Calculated properties

Within DFT (PBEsol), a neutral vacancy on the barium sublattice (VBa) in Ba1 Cu4 Se3 [Cmcm] (32-atom cell) is found to have a density of states within about 0.4 eV of the Fermi energy of 0.371 states/eV per atom.
The (100) surface of In2Ga2AlAs5 [I-4m2] (4.1 Å film) was studied in DFT (LDA), where its ionization energy equals 5.32 eV.
gadolinium orthoaluminate (GdAlO3) [R-3c] was studied in DFT (r2SCAN), where its maximum local spin moment equals 6.757 μB. Measurements on GdAlO3 (Pnma) find an ordered moment of 6.1 μB (for Gd, below 0.83 of the Néel temperature, neutron diffraction).
Within r2SCAN+D3(BJ), Bi2 Ge1 Rh3 (100) [Cmc2_1] (11.6 Å film) is found to have a density of states within about 0.2 eV of the Fermi energy of 0.636 states/eV per atom.
Within hybrid DFT (HSE06), a neutral vacancy on the germanium sublattice (VGe) (next to 4 Si) in ordered Ge1.5Si3.5C [P3m1] (48-atom cell) is found to have a density of states within about 0.4 eV of the Fermi energy of 0.123 states/eV per atom.
Within DFT (PBEsol), arsenic replacing germanium (AsGe) in chalcopyrite cadmium germanium diphosphide (1 in 8) is found to have an energy of substitution of 1.34 eV.
P1 Ru1 S1 (100) [P2_1/c] (5.3 Å film) was studied in hybrid DFT (HSE06), where its computed bandgap equals 0.44 eV.
Al3 Ir1 Pd2 Y3 (10-10) [P-62m] (12.1 Å film) was studied in DFT (PBEsol), where its electron work function equals 3.13 eV.
Zinc replacing platinum (ZnPt) in Co1 Cu1 Pt1 Ti1 [Pmmm] (1 in 8) was studied in HSE03, where its density of states within about 0.4 eV of the Fermi energy equals 0.427 states/eV per atom.
Within DFT (r2SCAN), neutral antisite phosphorus on the iron sublattice (PFe) (11-fold site) in Fe6 P4 Zr1 [P-6m2] (33-atom cell) is found to have a density of states within about 0.4 eV of the Fermi energy of 0.492 states/eV per atom.
Within DFT (r2SCAN), Hf1 Si2 Ti2 (101) [P4/mbm] (7.5 Å film) is found to have a density of states within about 0.2 eV of the Fermi energy of 0.850 states/eV per atom.
Within SOGGA, strontium replacing barium (SrBa) in Ba1 Cu1 Pt1 [P-6m2] (1 in 8) is found to have an energy of substitution of -0.02 eV.